Calculated properties

1. Ag1 Ba1 Ge1 Sr1 (R3m, no. 160): PBEsol bulk resistivity × MFP, directional mean 30.89 10⁻¹⁶ Ω m², in-plane ρλ product 23.48 10⁻¹⁶ Ω m², (ρλ)_c 83.62 10⁻¹⁶ Ω m², Poisson's ratio from the Hill-averaged bulk and shear moduli 0.307
2. Cd1 K1 Na1 S2 (I-4m2, no. 119): SCAN+rVV10 volume 25 Å³/atom
3. Al2 Ba2 Cu1 Zn1 (P-6m2, no. 187): optB88-vdW mean density of states in a window of roughly ±0.2 eV centred on E_F 1.038 states/eV per atom
4. O1 Zr2 (P-3m1, no. 164): HSE12s volume 16 Å³/atom
5. As6 Cd1 Ge3 Zn2 (C2, no. 5): WC volume 24 Å³/atom
6. Hf2Se4I3Br (P1): rVV10 electron effective mass 0.60 m₀
7. TaNiCuZn (F-43m): HSE06 mean density of states in a window of roughly ±0.2 eV centred on E_F 0.246 states/eV per atom, Fermi velocity averaged over the Fermi surface 5.075 10⁵ m/s
8. Ga5 Ir1 Zr1 (P4/mmm, no. 123): HSE06 (remark: without LO-TO splitting) highest phonon wavenumber at q = 0 (without LO–TO splitting) 252 cm^-1